DFT results

crystal  symmetry  system  method  harmonic mean of the directional hole effective masses [mₑ]
ordered SnS₀.₅Se₀.₅  #38  nanosheet, 1-layer slab  r2SCAN+rVV10  0.151